At the LDA on r2SCAN+rVV10 geometries level, a slab model of the monoclinic Hf0.5Zr0.5O2 (001) surface (P21/c, free-standing, 6 cation layers) (Hf and Zr in alternate planes, 2×1 cell, bare, doped with 1 Ge for Hf per 53 Å² cell, dopants in the outermost cation layer at the face with the lower vacuum level before doping) (remark: the same calculation in r2SCAN+rVV10 missed its lab check; includes a lasting rearrangement of the host) shows an E_seg of Ge from mid-film, negative = favorable of -1.114 eV per Ge.